First-principles data

PBEsol run on IrLaSr (#156), La_{Ir}⁰ defect, 27-atom cell finished: near-Fermi-level density of states (DOS, window half-width ≈ 0.4 eV) = 0.722 states/eV per atom
MS0 run on Ba2YInAg2S2Se4 (C2/m) (remark: doubtful: it includes the strain energy of another functional's geometry) finished: heat of formation = -1.36 eV/atom
r2SCAN run on AgMgZr (#129), (110) facet, 11.6 Å film finished: electron work function = 3.96 eV
r2SCAN run on CuInSiTe₄ (#82) finished: calculated largest energy gap near the Fermi level = 1.292 eV, calculated energy gap between occupied and unoccupied states = 1.292 eV